{"compound": "orthorhombic CoCu3", "space_group": "#44", "method": "PBEsol", "density [g/cm³]": 9.348, "mean distance to the nearest neighbour [Å]": 2.434, "lattice constant a [Å]": 2.434, "lattice constant b [Å]": 8.275, "lattice constant c [Å]": 4.403, "mean distance from the Cu site to its 12 nearest neighbours [Å]": 2.504}
{"compound": "SiGe", "space_group": "Cm", "system": "-0.8% uniaxial strain along [010]", "method": "Tersoff (force field)", "volume [Å³ per atom]": 21.2}
{"compound": "CsCl-type CsH", "space_group": "#221", "system": "+0.75% shear strain between [110] and [001]", "method": "PBE", "remark": "without LO-TO splitting", "top optical phonon [cm⁻¹]": 295}
{"compound": "orthorhombic Ni3HgCs4F12", "space_group": "#65", "method": "r2SCAN", "largest spin moment on one atom [μB]": 1.770}